Simulation summary

According to r²SCAN molecular dynamics, one impact of a neutral 15 eV Ar atom on rearranged amorphous Al2O3 with F (incident along the normal, aimed at a point 0.1 Å from the highest Al atom, on a line that passes 0.84 Å from F 1.3 Å above the top and 0.10 Å from Al at the top, slab at 0 K, depths below the host's highest atom, negative above it) (remark: one trajectory, not a mean; a learned potential made the glass) has a kinetic energy of the projectile (at 1.3 fs) of 15.02 eV, a kinetic energy of the projectile (at 8.9 fs) of 14.88 eV, a kinetic energy of the projectile (at 16.7 fs) of 13.46 eV, a kinetic energy of the projectile (at 23.5 fs) of 9.09 eV, a kinetic energy of the projectile (at 25.5 fs) of 7.78 eV and a kinetic energy of the projectile (at 37.2 fs) of 4.87 eV.